Simulation summary

Cs3TlF4 (space group R3m, No. 160) by SevenNet-l3i5 (machine-learned potential) => shear modulus (Hill average) 7.49 GPa, Young's modulus (Hill average) 19.11 GPa, elastic constant C11 24.97 GPa, elastic constant C12 9.72 GPa, elastic constant C13 9.06 GPa, elastic constant C33 22.46 GPa
Re5Fe (space group Cmmm, No. 65) by PET-OMat-S (machine-learned potential) => shear modulus (Hill average) 136.3 GPa, Young's modulus (Hill average) 356.9 GPa, Poisson's ratio (Hill average) 0.309, longitudinal speed of sound in a polycrystal 5.096 km/s, transverse speed of sound in a polycrystal 2.679 km/s, elastic Debye temperature 366.8 K